First-principles data

the reaction MoO2Br2* + Si* → MoO2Br* + SiBr* on Si-terminated tetragonal MoSi2(112) by r2SCAN+rVV10//rev-vdW-DF2 (remark: the same calculation in rev-vdW-DF2 missed its lab check) => reaction barrier referenced to the separately adsorbed reactants 0.87 eV
the reaction Ru(CH2CHCHCH2)(PhEt)* + O* → Ru(cyclo[C(CHCH3)CHCHCHCHCH])(CH2CHCHCH2)* + OH* on Ru(0001), PhEt: ethylbenzene by optB88-vdW//rev-vdW-DF2 (remark: the same calculation in rev-vdW-DF2 missed its lab check; the barrier may be too low, as DFT didn't follow the whole path) => reaction barrier referenced to the separately adsorbed reactants 1.53 eV
reaction Rh(CH2CHCHCH2)(Cp)* + O* → Rh(Cp)* + CH2CHCHCH2O* on Rh(111) by optB88-vdW//rev-vdW-DF2 (remark: the same calculation in rev-vdW-DF2 missed its lab check; DFT didn't follow the whole path) => reaction barrier referenced to the separately adsorbed reactants 2.19 eV
the reaction MoF6* + AlH3* → MoF5* + AlH3F* on Mo(110) by rev-vdW-DF2 (remark: this method missed its lab check; an adsorbed state has a lower form, perhaps behind a barrier; only an estimate, as no saddle converged; a reactant or product has no intact minimum; further bonds break past the saddle) => reaction barrier referenced to the separately adsorbed reactants 1.44 eV
the reaction MoCl4* + SiH3* → MoCl3* + SiH3Cl* on Si-terminated Mo3Si(110) by optB88-vdW//rev-vdW-DF2 (remark: the same calculation in rev-vdW-DF2 missed its lab check) => reaction barrier referenced to the separately adsorbed reactants 0.69 eV
*BH3 + *F → *BH2 + *HF on Ir(211) by rev-vdW-DF2 (remark: this method missed its lab check; an earlier saddle may be higher) => reaction barrier referenced to the separately adsorbed reactants 0.67 eV
reaction W((CH3)3CN)2(N(CH3)2)2* + O* → W((CH3)3CN)2(CH3NCH2)(N(CH3)2)* + OH* on W(110) by r2SCAN+rVV10//rev-vdW-DF2 (remark: the same calculation in rev-vdW-DF2 missed its lab check) => reaction barrier referenced to the separately adsorbed reactants 1.69 eV
AlH3Cl* + NiCl* -> AlH2Cl* + NiHCl* on Al/Ni-terminated NiAl (110) by r2SCAN+rVV10//rev-vdW-DF2 (remark: the same calculation in rev-vdW-DF2 missed its lab check) => reaction barrier referenced to the separately adsorbed reactants 0.35 eV
surface step TaBr5* + AlI3* → AlBrI3* + TaBr4* on the aluminum-terminated (110) face of Al3Ta by r2SCAN+rVV10//rev-vdW-DF2 (remark: the same calculation in rev-vdW-DF2 missed its lab check; further bonds break past the saddle) => reaction barrier referenced to the separately adsorbed reactants 0.94 eV
reaction Ti(CH3)CpCl2* + H* → TiCpCl2* + CH4* on Al-terminated γ-TiAl(110) by optB88-vdW//rev-vdW-DF2 (remark: the same calculation in rev-vdW-DF2 missed its lab check; the barrier may be far too high, as the path may not begin at the reactant's lowest pose) => reaction barrier referenced to the separately adsorbed reactants 1.44 eV
Mo(NH)Cl2_ads + H_ads → Mo(NH)Cl_ads + HCl_ads on Mo2N(001) (β phase, Mo/N-terminated) by rev-vdW-DF2 (remark: this method missed its lab check; the saddle is only one stage's, and another may be higher; DFT didn't follow the whole path) => reaction barrier referenced to the separately adsorbed reactants 2.42 eV
the reaction Ti(N(CH3)2)2Cl* + AlH3Cl* → TiH(N(CH3)2)2Cl* + AlH2Cl* on Al-terminated Al3Ti(110) by RPBE//rev-vdW-DF2 => reaction barrier referenced to the separately adsorbed reactants 0.49 eV